formula & case & theory & remark & sum of net atomic Bader charges over the adsorbate [e] & work function change upon adsorption, ΔΦ [eV] & largest harmonic frequency of the adsorbed species [cm^-1] \\
\hline
CN adsorbed on the Ir(111) surface precovered with 5.8 × 10^14 N atoms/cm² & 1.03 nm² cell & rev-vdW-DF2 & - & -0.40 & 0.88 & 2103 \\
Rh(CH2CHCH2)3 adsorbed on Rh(211) precovered with 11.2 H per nm² & 1.78 nm² cell & rev-vdW-DF2 & - & -0.08 & -1.08 & 3105 \\
CH3OH on Cp-precovered Ru(0001) (1.3 Cp/nm²) & 1.59 nm² cell & rev-vdW-DF2 & - & -0.01 & -0.32 & 3423 \\
SiH2Cl2* on Si-terminated TaSi2(10-12) precovered by N(CH3)2* at 3.9 nm⁻² & 1.53 nm² cell & rev-vdW-DF2 & an adsorbed state may be short-lived; it may split as it lands & -0.01 & 0.26 & 2214 \\